Task: estimate the DFT (r2SCAN) result for the 108 O atoms in amorphous Ga2O3 (defect-free, quenched sample 8) (remark: not checked against measurements; a learned potential made the glass).
Answer: rms deviation of per-atom initial-state O 1s shifts from their mean 0.36 eV, minimum initial-state O 1s binding energy shift relative to the mean -1.10 eV and highest O 1s binding energy shift from the atoms' average in the initial-state approximation 0.71 eV

Q: What does DFT (r2SCAN) give for the 98 O atoms in amorphous In-Ga-Zn oxide (In:Ga:Zn = 3:1:1) (defect-free, quenched sample 8) (remark: not checked against measurements; a learned potential made the glass)?
A: The rms deviation of per-atom initial-state O 1s shifts from their mean is 0.39 eV, the minimum initial-state O 1s binding energy shift relative to the mean is -0.98 eV and the highest O 1s binding energy shift from the atoms' average in the initial-state approximation is 0.95 eV.